DFT results

r2SCAN on HSE06 geometries run on Si, complex of a substitutional As atom and a substitutional Pt atom (As_{Si}–Pt_{Si}), charge 0, spin 1/2, about Cs symmetry, nucleus: Pt with 3 Si at 2.31 to 2.33 Å and 1 As at 2.43 Å, part of the defect and with the most spin finished: Voronoi spin population of the atom = 0.223 electrons